Calculated properties

PET-MAD-S 1.6 (machine-learned potential) gives Nb2V2Pt (Pm) (Pm ordering, 52% unlike pairs) a relative energy E_rel (reference: P2/m ordering) of -14.17 meV per atom.
HSE06 predicts that PbSn2HgSe4 (Imma) (Imma ordering, 62% unlike pairs) (remark: doubtful: it includes the strain energy of another functional's geometry) has a relative energy E_rel (reference: P2/m ordering) of -0.168 meV per atom.